Calculated properties

## orthorhombic CrGdS3 (Pnma)
DFT-PBE results
ΔE_f: -1.4 eV per atom

## tetragonal CrOF (P42/mmc)
r2SCAN+rVV10 results
ΔE_f: -2.7 eV per atom

## tetragonal Cr2MnO6 (P42/mnm)
DFT-PBE results
ΔE_f: -1.8 eV per atom

## Mg6Al2O9 (P-31m)
r2SCANh results
ΔE_f: -3.0 eV per atom

## tetragonal MgBaAsF (P4/nmm)
DFT (r2SCAN) results
ΔE_f: -2.3 eV per atom

## cubic AlCuNiZr (F-43m)
r2SCAN+rVV10 results
ΔE_f: -0.5 eV per atom

## hexagonal Ga2Zn3K4Sb3 (P-6m2)
r2SCAN+rVV10 results
ΔE_f: -0.4 eV per atom

## rhombohedral FeGd7I12 (R-3)
r2SCAN+rVV10 results
ΔE_f: -1.4 eV per atom

## orthorhombic PtTaSi (Pnma)
DFT (r2SCAN) results
ΔE_f: -0.8 eV per atom

## rhombohedral YLaN2 (R-3m)
DFT-PBE results
ΔE_f: -1.4 eV per atom

## rhombohedral RhPo6Cl3 (R-3c)
r2SCAN+rVV10 results
ΔE_f: -0.5 eV per atom

## hexagonal Y3LaCaSi3O13 (P63)
DFT (r2SCAN) results
ΔE_f: -3.6 eV per atom

## monoclinic VBr3 (vanadium(III) bromide) (C2/c)
hybrid DFT (HSE06) results
ΔE_f: -1.3 eV per atom
experiment: VBr3 (R-3): formation enthalpy = -433.5 kJ/mol (298 K)

## RbAuF2 (I4/mcm)
DFT (r2SCAN) results
ΔE_f: -1.8 eV per atom

## Na7Zn2Te (R3m)
DFT-PBE results
ΔE_f: -0.2 eV per atom

## Ca3N2 (Ia-3)
r2SCAN+rVV10 results
ΔE_f: -1.0 eV per atom
experiment: formation enthalpy = -431 kJ/mol (single crystal, 298 K)

## monoclinic AuRbCl3 (C2/m)
r2SCAN+rVV10 results
ΔE_f: -1.2 eV per atom

## ZnAl7 (Fm-3m)
DFT (r2SCAN) results
ΔE_f: 0.0 eV per atom

## tetragonal TiCr2O6 (P42/mnm)
r2SCAN+U results
ΔE_f: -2.4 eV per atom

## rhombohedral AgTlO2 (R-3m)
r2SCAN+rVV10 results
ΔE_f: -0.6 eV per atom

## K2Na2PdSe3 (Cmcm)
r2SCAN+rVV10 results
ΔE_f: -1.1 eV per atom

## cubic CaLiP7 (P213)
hybrid DFT (HSE06) results
ΔE_f: -0.5 eV per atom

## Fe3Co3Si2 (P-4m2)
DFT (r2SCAN) results
ΔE_f: -0.4 eV per atom

## Rb3CrO(CO3)2 (Cmmm)
r2SCAN+U results
ΔE_f: -1.9 eV per atom